Simulation summary

1. Li4OS3Zr (space group Cmc21, #36), -1.6% uniaxial strain parallel to [100]: DFT (PBE) volume 17.6 Å³ per atom
2. beta-N4Si3, starting from the P63/m structure: DFT (PBEsol) density 3.179 g/cm³, mean distance to the nearest neighbour 1.736 Å, lattice constant a 7.625 Å, lattice constant c 2.910 Å, shortest distance from Si to another atom 1.733 Å [experiment: density 3.187 g/cm³ (β, theoretical density from lattice), a = 7.604 Å (β, X-ray diffraction)]